Simulation summary

* La12Ni6Zn (Im-3), (100) surface, no spin: DFT-r2SCAN workfunction 2.86 eV
* Au2YZn3 (P6/mmm), (21-31)-oriented surface: DFT-r2SCAN workfunction 4.12 eV
* Mo3Nb4Ti (P4/mmm), (110)-oriented surface: DFT-r2SCAN workfunction 4.55 eV
* Ba8CuIn2 (C2/m), (010)-oriented surface: r²SCAN+rVV10 workfunction 2.66 eV
* HoPt (Cmcm), (111)-oriented surface: DFT-r2SCAN workfunction 3.48 eV
* Nb4Si5V2 (Ibam), (251)-oriented surface: DFT-r2SCAN workfunction 4.22 eV
* Cu4YZn2 (I4/mmm), (211)-oriented surface: DFT-r2SCAN workfunction 4.00 eV
* Zr2N (P42/mnm), (110) surface: DFT-r2SCAN workfunction 3.32 eV
* Ga5Mn4Ru (P4/mmm), (110)-oriented surface: DFT-r2SCAN workfunction 4.56 eV
* In2Ga (I4/mcm), (312) surface: r²SCAN+rVV10 workfunction 4.10 eV
* Pd3Te2 (Cmcm), (110)-oriented surface: r²SCAN+rVV10 workfunction 4.85 eV
* Mn8Ir (I4/mmm), (001) surface: DFT-r2SCAN workfunction 3.89 eV
* Pt4Cu5Al (P-1), (02-1) surface: DFT-r2SCAN workfunction 5.12 eV
* Bi2NdPd (P4/nmm), (112)-oriented surface: r²SCAN+rVV10 workfunction 4.14 eV
* thiospinel CuS4Ti2, (310)-oriented surface: DFT-r2SCAN workfunction 5.17 eV
* Ho5Sb2Tl2 (Cmce), (001)-oriented surface: DFT-PBEsol workfunction 3.11 eV
* B2SiV5 T2 phase, (001)-oriented surface: DFT-r2SCAN workfunction 4.69 eV
* Ge2Mn6Sn4Y (P6/mmm), (0001)-oriented surface: DFT-r2SCAN workfunction 4.62 eV
* GeSiTe3 (P-31m), (10-13)-oriented surface: r²SCAN+rVV10 workfunction 4.92 eV
* AgIn2Y (I4/mmm), (116)-oriented surface: DFT-r2SCAN workfunction 3.81 eV
* Co3W (P-6m2), (11-22)-oriented surface: DFT-r2SCAN workfunction 4.06 eV
* GeMnNi6 (P4/mmm), (201)-oriented surface: DFT-r2SCAN workfunction 4.74 eV
* Sr3Ge2N2 (P21/m), (101) surface: DFT-r2SCAN workfunction 2.65 eV
* Cr8Re (I4/mmm), (310)-oriented surface: DFT-r2SCAN workfunction 3.92 eV
* HoPt4 (Cmmm), (131)-oriented surface: DFT-r2SCAN workfunction 4.50 eV
* Al2Co2Si (P-3m1), (0001)-oriented surface, spin polarisation off: DFT-r2SCAN workfunction 4.41 eV
* AlLa5Te4 (I4/m), (110)-oriented surface: DFT-r2SCAN workfunction 2.85 eV
* Mo5Mn (P4/mmm), (116) surface: DFT-r2SCAN workfunction 4.09 eV
* AlB2-type MgB2 (P6/mmm), (10-13) surface: DFT-r2SCAN workfunction 4.42 eV
* Ta3SiN2 (P63/mmc), (10-14) surface: DFT-r2SCAN workfunction 4.31 eV
* LiMg3Zn (Cmcm), (010)-oriented surface: DFT-r2SCAN workfunction 3.44 eV
* Zr5AlSn2 (I4/mcm), (112) surface: DFT-r2SCAN workfunction 3.95 eV